First-principles data

compound, system, functional, remark, ΔE_seg from a substitutional site in bulk NiSi2 (negative = attractive) [eV]
S in place of Si at the Σ3 (111)[1-10] symmetric tilt boundary of CaF2-structure NiSi2, "replacing Si at the most compressed boundary site, coverage of one solute atom per 0.88 nm²", r2SCAN, not checked against measurements; the solute relaxes over 1 Å off that site, -0.25